| formula | symmetry | functional | result |
|---|---|---|---|
| Sr3SiO | Imma, No. 74 | PET-OMAD-S (machine-learned potential) | compression modulus 49 GPa |
| Cs2Ag2ZrS3Se | P1 | DFT-PBEsol | θD from the mean sound velocity 190.7 K |
| La3P2S | P-3m1, No. 164 | DFT-PBEsol | density of states within about 0.2 eV of the Fermi energy 0.307 states/eV per atom; G_Hill 46.20 GPa; Young's modulus (Voigt–Reuss–Hill average) 116.6 GPa; C11 141.4 GPa; C12 44.29 GPa; C13 60.80 GPa |
| Sn2NaKCl6 | R3, No. 146 | PET-MAD-S 1.6 (machine-learned potential) | G_Hill 3.54 GPa; Young's modulus (Voigt–Reuss–Hill average) 9.22 GPa; C11 14.06 GPa; C12 8.42 GPa; C13 3.81 GPa; C33 11.65 GPa |